TiTa2AgZnSn2Ge (space group Pmm2, #25); DFT-r2SCAN; formation energy 0.0 eV per atom